Computed values

Measurements on RuO2 (Pa-3) find a bulk modulus of 399 GPa (cubic Pa-3). At the r2SCAN level, RuO2 (Pa-3) shows an incompressibility of 267 GPa.
At the PBE level, Na<sub>4</sub>SiSe<sub>3</sub>S (P2<sub>1</sub>) shows an incompressibility of 14 GPa.
According to PBE, Pt<sub>2</sub>LuB (P6<sub>2</sub>22) has an incompressibility of 168 GPa.
According to r2SCAN, CsLiBr2 (P4/nmm) has an incompressibility of 16 GPa.
At the r2SCAN level, PbHgK (P6<sub>3</sub>/mmc) shows an incompressibility of 19 GPa.
At the r2SCAN level, RhEuAs (I4<sub>1</sub>md) shows an incompressibility of 96 GPa.
At the r2SCAN level, CdAu<sub>2</sub>Y (Fm-3m) shows an incompressibility of 98 GPa.
At the r2SCAN level, CrWSi (Cmcm) (non-spin-polarized) shows an incompressibility of 289 GPa.
According to r2SCAN, Co2Ni2Be (I4/mmm) has an incompressibility of 208 GPa.
At the r2SCAN level, NaOH (Cmcm) shows an incompressibility of 44 GPa.
According to r2SCAN+rVV10, CaNaAs (Pnma) has an incompressibility of 30 GPa.
At the r2SCAN level, Bi<sub>3</sub>Au<sub>2</sub>Pd (P6<sub>3</sub>22) shows an incompressibility of 89 GPa.
According to r2SCAN, Be<sub>4</sub>MnV (F-43m) (non-spin-polarized) has an incompressibility of 187 GPa.
According to r2SCAN, HgY<sub>2</sub>O<sub>2</sub>Cl<sub>4</sub> (P2<sub>1</sub>) has an incompressibility of 20 GPa.
At the r2SCAN level, Pt<sub>2</sub>EuSrP<sub>2</sub> (P-3m1) shows an incompressibility of 98 GPa.
At the r2SCAN level, Heusler Cu2TiIn (Fm-3m) shows an incompressibility of 135 GPa.
At the r2SCAN level, Ga<sub>9</sub>Ni<sub>11</sub> (P4/m) (non-spin-polarized) shows an incompressibility of 175 GPa.
According to r2SCAN+rVV10, Al<sub>2</sub>CsF<sub>7</sub> (Cmcm) has an incompressibility of 51 GPa.
At the r2SCAN level, Al<sub>2</sub>IrLi (Fm-3m) shows an incompressibility of 148 GPa.
According to r2SCAN, Be<sub>4</sub>NiFe (P4/mmm) has an incompressibility of 150 GPa.
At the r2SCAN level, PbAg<sub>2</sub>Ca<sub>2</sub> (Immm) shows an incompressibility of 47 GPa.
At the r2SCAN+rVV10 level, TiNaF<sub>5</sub> (P-1) shows an incompressibility of 22 GPa.
Experimentally, Ga2O3 (C2/m) has a bulk modulus of 185 GPa (β, single crystal). At the r2SCAN+rVV10 level, beta-Ga<sub>2</sub>O<sub>3</sub> shows an incompressibility of 186 GPa.
At the PBE level, CuMoTi<sub>2</sub> (P4/mmm) shows an incompressibility of 143 GPa.
At the r2SCAN level, V<sub>2</sub>CaSrO<sub>6</sub> (Fm-3m) shows an incompressibility of 201 GPa.
According to PBE, TaIrB (Pmma) has an incompressibility of 302 GPa.
At the PBE level, Ir<sub>3</sub>Re (Pm-3m) shows an incompressibility of 361 GPa.
At the r2SCAN level, V<sub>2</sub>TaB<sub>2</sub> (P4/mbm) shows an incompressibility of 270 GPa.
According to r2SCAN+rVV10, MgSn<sub>2</sub>B<sub>2</sub>O<sub>6</sub> (R-3) has an incompressibility of 40 GPa.
According to r2SCAN, UN<sub>2</sub> (Pnma) has an incompressibility of 200 GPa.
According to r2SCAN+rVV10, CsBaBi (F-43m) has an incompressibility of 17 GPa.
At the PBE level, GaNiEr (Pnma) shows an incompressibility of 96 GPa.